Simulation summary

K4H2O2BrCl (space group Pm) by SevenNet-l3i5 (machine-learned potential) => Hill shear modulus 5.51 GPa, Hill-averaged Young's modulus 14.67 GPa, Poisson's ratio (Hill) 0.330, longitudinal wave velocity of the polycrystalline aggregate 3.155 km s⁻¹, polycrystalline transverse sound velocity 1.588 km s⁻¹, Debye temperature from elastic wave velocities 185.8 K
cubic Al1 Au1 Cu1 Zr1 (space group F-43m) by EAM (force field) => Hill shear modulus 11.90 GPa, Hill-averaged Young's modulus 34.41 GPa, elastic constant C11 106.6 GPa, elastic constant C12 105.6 GPa, elastic constant C44 37.38 GPa, Poisson's ratio (Hill) 0.446
monoclinic Se1 Te1 Zn2 (space group Cm) by Stillinger-Weber (force field) => Hill shear modulus 9.85 GPa, Hill-averaged Young's modulus 27.76 GPa, largest normal-mode wavenumber at the simulation cell's Brillouin-zone center 308.4 cm^-1, energy relative to the composition-weighted average of ZnSe and ZnTe in their I4/m forms 9.512 meV/atom, Poisson's ratio (Hill) 0.409, longitudinal wave velocity of the polycrystalline aggregate 3.900 km s⁻¹
orthorhombic In2 S2 Te1 (space group Immm) by PET-OMat-S (machine-learned potential) => Hill shear modulus 17.02 GPa, Hill-averaged Young's modulus 44.11 GPa, Poisson's ratio (Hill) 0.296, longitudinal wave velocity of the polycrystalline aggregate 3.449 km s⁻¹, polycrystalline transverse sound velocity 1.856 km s⁻¹, Debye temperature from elastic wave velocities 202.4 K